Simulation summary

1. SrCd2Ga2 (space group I4/mmm): optB88-vdW calculated E_g 0.00 eV
2. In3As2Sb (space group I-4m2, #119): PET-OMAD-S (machine-learned potential) ΔE_f -0.14 eV/atom
3. rock-salt CaSe (space group Fm-3m), -3% biaxial strain in the (001) plane: PBE0 calculated min. direct gap 4.512 eV; vs expt.: unstrained CaSe (NaCl type, Fm-3m): smallest direct gap 4.9 eV (single crystal, 2 K, direct gap at X point)
4. CaF2 (space group Fm-3m, #225), 4 GPa: PBE compression modulus 96 GPa; vs expt.: CaF2 (Fm-3m) at ambient pressure: bulk modulus 82.71 GPa (single crystal)
5. Tl3Lu (space group Pm-3m, #221): PBEsol compression modulus 56 GPa
6. CsAu (space group Pm-3m), +1% biaxial strain in the (001) plane: PBEsol on HSE06 bands + spin-orbit coupling orientation-averaged electron mobility at 300 K 158.3 cm2/V·s, mean mobility of electrons parallel to the strained plane at T = 300 K 165.0 cm2/V·s, electron mobility perpendicular to the strained plane at 300 K 145.0 cm2/V·s, p-type carrier mobility at 300 K (orientational average) 357.7 cm2/V·s, mean in-plane hole mobility at 300 K (plane of strain) 349.4 cm2/V·s, μ_h,⊥ (⊥ to strained plane, T = 300 K) 374.3 cm2/V·s
7. MgZn2S3 (space group P3m1): LDA average electron effective mass 0.19 m0
8. half-Heusler PtHfGe (space group F-43m, #216): PBEsol average electron effective mass 0.99 m0